Formula	Symmetry	System	Theory	²⁷Al CQ [MHz]	Spin-up minus spin-down electron count in the atom's Voronoi cell [electrons]
wurtzite AlN	P63mc	Ca on Al's site next to O on N's site, charge +1, spin 1/2, about C1 symmetry, nucleus: Al with 4 N at 1.86 to 1.91 Å, 1.91 Å from the atom with the most spin	DD-PBE0 on HSE06 geometries	6.88	-0.004
alpha-Al2O3	R-3c	Ru on Al's site, charge 0, spin 1/2, about C3 symmetry, nucleus: Al with 6 O at 1.84 to 2.02 Å, 2.67 Å from the atom with the most spin	DD-PBE0 on HSE06 geometries	4.15	0.001